{"compound": "low-density non-crystalline InGaZnO4 (mass density 5.53 g/cm³)", "system": "O atom (neighbours In at 2.07 Å (which has 4 O), Zn at 2.12 Å (4 O), In at 2.14 Å (5 O), In at 2.18 Å (5 O); 2.53 Å from the defect) at an O vacancy holding one H (charge +1; as H on metal; the missing O was bonded to 1 In, 1 Ga and 1 Zn; nearest metals Ga at 1.7 Å, Zn at 2.0 Å, In at 2.3 Å, Ga at 2.8 Å and Ga at 3.3 Å)", "method": "HSE06 ΔSCF on r²SCAN geometries", "remark": "not checked against measurements; a learned potential made the glass; includes a lasting rearrangement of the glass; without the cell's charged background, about 0.2 eV higher per unit of positive charge", "core-level O 1s binding-energy shift (relative to its element's mean in the defect-free film) [eV]": 0.51}